First-principles data

Task: estimate the DFT (r2SCAN) result for wurtzite AlN with Zn on 8.33% of the cation sites and Si on 8.33% of the cation sites ((0001) film at -2% biaxial strain, one quasi-random Al40Zn4Si4N48 cell) (remark: the same calculation in r2SCAN+rVV10 missed its lab check).
Answer: piezoelectric coupling coefficient k_t^2 2.8 %

Q: What does ωB97M-V//ωB97X-D3(BJ) give for the gas-phase dissociative ionization e⁻ + Ti(NMe2)(OH) → Ti(OH) + NMe2⁺ + 2 e⁻ (remark: not checked against measurements; unsure, as CCSD(T) disagrees; a ground state's spin is unsure; the ion is taken intact, though it has a lower isomer)?
A: The minimum energy thermochemically required for the reaction at 0 K is 12.36 eV.